{"compound": "Ba2SrO3", "space_group": "Immm", "method": "r²SCAN", "E_f [eV/atom]": -2.86}